Pb5Se3Te2 in C2/m; GLLB-SC; theoretical band gap: 1.23 eV
KAgGeO3 in C2/c, no. 15; PBE0@PBE; theoretical band gap: 2.97 eV
NaTaO3 in R-3, no. 148; r2SCANh; theoretical band gap: 6.00 eV [expt.: NaTaO3 (orthorhombic, Pnma): band gap 4.1 eV (direct)]
FeCo2, slab cut parallel to the (001) plane, thickness ≈ 8 Å, indexed as {0001} in the underlying hexagonal cell, Mn substituted for the outermost Fe; r²SCAN; theoretical band gap: 0.00 eV